{"formula": "bismuth selenobromide (BiSeBr)", "sg": "P2_1/m", "xc": "HSE06+D3", "computed band gap [eV]": 1.93, "experiment": "BiSeBr (Pnma): optical gap = 1.5 eV (light polarised E parallel to c)"}
{"formula": "Ag2PbCdCl6", "sg": "R3", "xc": "r2SCAN", "computed band gap [eV]": 3.09}